Calculated properties

Within MACE-MPA-0 (machine-learned potential), GeSi12C in R3m is found to have a G_Hill of 45.49 GPa, a Young's modulus (Voigt–Reuss–Hill average) of 116.3 GPa, an elastic constant C11 of 154.9 GPa, an elastic constant C12 of 57.22 GPa, an elastic constant C13 of 47.41 GPa and an elastic constant C33 of 175.6 GPa.
Within hybrid DFT (HSE06), Mn2GeCl6 in C2/m (spins up-down-up-down) is found to have a theoretical E_gap of 4.70 eV.
Hf2NiPtSi2 in R3m (lattice fixed to that of Ti2PtNiSi2) was studied in DFT (r2SCAN), where its elastic constant C33 equals 408.0 GPa, its elastic constant C44 equals 102.1 GPa, its ν_VRH equals 0.327, its longitudinal sound velocity vl (polycrystalline) equals 5.744 km/s, its polycrystalline transverse sound velocity equals 2.914 km/s and its Debye temperature from elastic constants equals 389.4 K.
Within DFT (r2SCAN), AsAuNa2S4 in Pmn2_1 (lattice fixed to that of AgNa2AsS4) is found to have a directional harmonic mean hole mass ⟨1/mh*⟩⁻¹ of 1.182 m₀.
CuPdAu7 in P312 was studied in DFT (r2SCAN), where its D(E) averaged from about 0.4 eV below to about 0.4 eV above EF equals 0.305 states/eV per atom.
Within r2SCAN+D3(BJ), Al2Sr2Te5 in P-3m1 (lattice fixed to that of Ca2Al2Te5) is found to have a directional harmonic mean hole mass ⟨1/mh*⟩⁻¹ of 0.512 m₀.
MoSe2 (molybdenum(IV) selenide) in P-6m2 (external pressure of 0.5 GPa) was studied in DD-RSH-CAM, where its threshold energy for strong absorption (10 per micrometer) equals 2.143 eV, its reflectance R at λ = 589 nm equals 39.00 %, its real refractive index (589 nm) equals 4.291, its imaginary part of the refractive index at 589 nm equals 0.380, its real refractive index (193 nm) equals 1.843 and its imaginary part of the refractive index at 193 nm equals 2.446. In the lab, MoSe2 (2H, P63/mmc) at ambient pressure shows a refractive index of 4.8 (at 630 nm, Kramers-Kronig reflectivity).
Within revTPSS, Cl6TiY in Fm-3m is found to have a theoretical E_gap of 0.00 eV.